DFT results

O interstitial near the amorphous SiO2/amorphous InGaZnO4 interface, 6.2 Å inside amorphous InGaZnO4 from interface 2, coordinated by 1 In, 1 O and 1 Zn in the +2 charge state and by 2 Ga, 1 In and 1 Zn in the -2 state by TASK (remark: one site in one model; a metastable level in HSE06; the glass itself may hold the carrier; not converged with the cell's size; an unsure charge correction; the same calculation in HSE06 missed its lab check) => Fermi level above the amorphous InGaZnO4 VBM at which charge states +2 and +1 have equal formation energy 0.26 eV